First-principles data

r2SCAN meta-GGA gives Se substituting for Sb in RaCdSbF [P4/nmm] (1 in 8) (remark: doubtful) a substitution energy of -0.67 eV.
r²SCAN+SOC predicts that magnesium substituting for aluminum (MgAl) in Ta3AlC2 MAX phase (1/8 substitution) (remark: doubtful: it includes the strain energy of another functional's geometry) has a substitution energy of 0.91 eV.